DFT results

Task: estimate the DFT-PBE result for neutral Sr_Ta in double perovskite Sr2AlTaO6 (Fm-3m) (40-atom cell, from the pure elements).
Answer: defect formation energy 10.9 eV